The V<sub>O</sub> defect in tetragonal rutile tin(IV) oxide (charge +1, spin 1/2, about C2v symmetry, nucleus: Sn with 6 O at 2.05 to 2.08 Å, 3.78 Å from the atom with the most spin, mean of 2 alike) was studied in DD-PBE0 on HSE06 geometries (remark: the isotropic part lacks core polarization), where its isotropic ¹¹⁹Sn hyperfine coupling a equals -173 MHz and its axial ¹¹⁹Sn hyperfine coupling b (A∥ = a + 2b) equals -0.16 MHz.